Within DFT (r2SCAN), a neutral missing Sn atom in SnSb₃ (space group No. 25) (cell size N_atoms = 32) is found to have an average outward displacement of the defect's nearest neighbors of 0.175 angstrom and a maximum change in position of a host atom of 0.421 angstrom.
Within DFT-LDA, Cs2NiPdC4N4Br2 (space group I4/mmm) is found to have a calculated bandgap of 0.47 eV.
Within r2SCAN+D3(BJ)-ATM, TaAs (space group No. 194) is found to have a formation energy from the elements of -0.55 eV/atom.
Within PET-OMAD-S (machine-learned potential), Hf6Sn2Ge (space group P-62m) is found to have a Hill shear modulus of 53.86 GPa, a polycrystalline Young's modulus (Hill) of 140.1 GPa, an elastic stiffness c11 of 191.7 GPa, an elastic stiffness c12 of 79.54 GPa, an elastic stiffness c13 of 96.06 GPa and an elastic stiffness c33 of 134.5 GPa.
Within DFT (PBEsol), the (10-10) surface of Mn5Co (space group P-62m) (7.4 Å film) (remark: doubtful) is found to have a γ_surf of 3.25 J m⁻².
Substitutional Fe on the Ge site in spinel Ni₂GeO₄ (substitution level 1/4) was studied in DFT (PBEsol), where its total magnetization of the cell equals 20 μB and its largest local magnetic moment (spin contribution) equals 3.477 μB.
Within r2SCAN+SOC, a (11-20)-oriented surface of Zn₂PdBa (space group No. 160) (6.6 Å slab) (remark: doubtful: it includes the strain energy of another functional's geometry) is found to have a γ_surf of 0.75 J m⁻².
A (110)-oriented surface of ZrGeO₄ (space group No. 141) (11.9 Å slab) was studied in DFT (r2SCAN), where its electron affinity equals 3.72 eV.